According to DFT-HSE06, a Co-for-Hf substitution (Co(Hf)) in hafnium orthosilicate (HfSiO4) (space group I4_1/amd, tetragonal) (charge -1, spin 2, about C2v symmetry) has a net spin on all the Co atoms of 3.27 electrons, a net spin on all the Hf atoms of 0.00 electrons, a net spin on all the O atoms of 0.70 electrons and a net spin on all the Si atoms of 0.02 electrons.